Calculated properties

We ran HSE06 hybrid DFT on mercury on the zinc site in ordered Hf0.5Ti0.5Zn (#225) (substitution level 1/16) and found that its density of electronic states g(E) within roughly 0.4 eV on either side of the Fermi level is 0.375 states/eV per atom.

When the titanium zinc nitride Ti3ZnN (#63) is calculated with HSE06 hybrid DFT, the density of electronic states g(E) within roughly 0.4 eV on either side of the Fermi level is 0.463 states/eV per atom.